First-principles data

Ru in P63/mmc, jump of one solute Cu atom into a neighboring Ru vacancy, 2.7 Å jump with fractional vector 1, 1, 0; DFT-PBEsol (remark: not checked against measurements); energy barrier: 1.23 eV